Calculated properties

With PBEsol on HSE06 geometries, we obtain for the O vacancy complexed with the Zr vacancy in monoclinic ZrO$_{2}$ (charge -1, spin 1/2, on the O site with 3 Zr at a mean 2.09 Å, about C1 symmetry, nucleus: Zr with 7 O at 2.04 to 2.28 Å, 4.55 Å from the atom with the most spin) (remark: this charge is never the stable one; the isotropic part is numerically unsure by about 3 MHz; the isotropic part lacks core polarization) an isotropic ⁹¹Zr hyperfine coupling a of -2.44 MHz.

With r2SCAN, we obtain for an In atom (bonded to 6 O; 3.89 Å from the defect) at an O vacancy (charge 0; the missing O was bonded to 2 In and 2 Zn; nearest metals Zn at 1.7 Å, In at 2.0 Å, In at 2.1 Å, Zn at 2.4 Å and In at 3.2 Å) in a-InGaZnO (In:Ga:Zn = 1:1:2) (remark: not checked against measurements; a learned potential made the glass; with the core hole its sign may differ) an initial-state In 1s binding-energy shift (relative to its element's mean in the defect-free film) of 0.44 eV and an initial-state In 1s binding-energy shift (relative to the same atom without the defect) of 0.14 eV.